DFT results

VMoTaO6(100) slab (P-421m), 4.8 Å slab
functional: DFT (PBEsol)
magnetic moment per atom: 0.02 μ_B/atom

PtBiS (P213)
functional: DFT (PBEsol)
compression modulus: 113 GPa

ScVO4 (C2/c), Ir(V) center, 1/4 substitution
functional: mBEEF
remark: doubtful: it includes the strain energy of another functional's geometry
ΔE_sub: 7.82 eV

Sc2InAl5N8 (Pm), neutral V(Al) center (site 2 of 5), 32-atom supercell, elemental reference states
functional: DFT (r2SCAN)
formation energy: 9.06 eV